First-principles data

Ca₂Pd₃Au (R-3m) was studied in HSE06, where its electronic density of states near the Fermi level (within about 0.2 eV) equals 0.318 states/eV per atom, its G_Hill equals 38.41 GPa, its Young's modulus E in the Hill approximation equals 101.4 GPa, its single-crystal elastic constant C11 equals 148.9 GPa, its single-crystal elastic constant C12 equals 62.98 GPa and its single-crystal elastic constant C13 equals 63.25 GPa.